Simulation summary

optB88-vdW//rev-vdW-DF2 gives atomic O adsorbed on Ru(0001) precovered with 1.9 chd per nm² (1.59 nm² cell, chd: 1,3-cyclohexadiene) (remark: the same calculation in rev-vdW-DF2 missed its lab check on clean surfaces; the clean surface's cell may differ in width) a change in adsorption energy from the clean surface (positive if weaker) of -0.12 eV.
RPBE//rev-vdW-DF2 predicts that MoOBr2 adsorbed on Mo(110) precovered with 8.0 O per nm² (1.12 nm² cell) (remark: the same calculation in rev-vdW-DF2 missed its lab check on clean surfaces; an adsorbed state may be short-lived) has a change in adsorption energy from the clean surface (positive if weaker) of 1.32 eV.